r2SCAN ΔSCF on r2SCAN+rVV10 geometries run on amorphous SiO2 surface at a coverage of 4.1 OH per nm², C atom (in C6H14NSi; bonded to 2 H, N and C; one of 2 alike) of the adsorbed product of the step O-H* + SiMe3(NC4H8) → O-SiMe2(NC4H8)* + CH4, coverage 0.69 per nm² (remark: its lab check passed, but had no case like this; one small patch, and a learned potential made the glass; the surface is metastable, as it has a lower form; the product may have lower forms) finished: C 1s XPS binding energy referred to the vacuum level of the surface before adsorption and calibrated to a single measured peak = 291.01 eV